Within hybrid DFT (HSE06), AsBiGeO$_{6}$ (space group R3) is found to have a ΔH$_{f}$ of -1.34 eV/atom.
Within r²SCAN+rVV10, BFSe (space group Amm2) is found to have an average volume per atom of 19.2 Å3/atom.